Simulation summary

Pt on Ir's site in amorphous Ir45Ta55 (mean over sites) was studied in RPBE on r2SCAN geometries (remark: the same calculation in r2SCAN missed its lab check; a learned potential made the glass; only 2 sites gave a value; sites were chosen for an easy hop of the host's atom), where its activation energy of the vacancy hop relative to Ir's own (barrier difference less binding) equals -0.17 eV.